First-principles data

| compound | space group | system | functional | onset of strong absorption (10 per μm) [eV] | reflectance at 589 nm [%] | refractive index at 589 nm | extinction coefficient at 589 nm | refractive index at 193 nm | extinction coefficient at 193 nm | measured |
|---|---|---|---|---|---|---|---|---|---|---|
| rock-salt tin telluride | Fm-3m, No. 225 | +1% uniaxial strain along [111] | HSE06 | 0.856 | 76.39 | 3.915 | 6.494 | 1.476 | 1.421 | unstrained SnTe (Fm-3m): refractive index 6.5 |
| InAl4As4Sb | I-4m2, No. 119 | - | HSE06 | 2.776 | 29.70 | 3.393 | 0.091 | 1.549 | 2.829 | - |
| Y2ZnSnO6 | C2/m, No. 12 | at 5 GPa | HSE06 | 6.238 | 10.67 | 1.970 | 0.000 | 2.547 | 0.210 | - |
| SrRu2S6 | P-31m, No. 162 | - | r2SCANh | 1.191 | 38.00 | 3.897 | 1.078 | 1.971 | 1.663 | - |
| Al3B3N3SbP2 | P31m, No. 157 | +1.5% biaxial strain in the (0001) plane | DD-r2SCANH | 3.325 | 23.94 | 2.916 | 0.043 | 2.494 | 1.690 | - |
| Li9NSe3 | Pm-3m, No. 221 | on the lattice of Li9NS3 | HSEsol | 5.043 | 14.14 | 2.206 | 0.000 | 3.276 | 1.782 | - |
| Ag3AlGa2S6 | P31c | - | r²SCAN | 2.470 | 28.80 | 3.297 | 0.238 | 2.429 | 1.807 | - |
| CuPN2 | I-42d | -2.4% uniaxial strain along [001] | mTASK | 3.959 | 16.31 | 2.355 | 0.000 | 2.239 | 0.842 | - |